Computed values

Formula  Space group  Method  Total magnetic moment per atom [Bohr magnetons per atom]
BaGeTeO6  P312  DFT-r2SCAN  0.00
gamma-iron oxyhydroxide  Cmcm  r2SCAN+U  0.00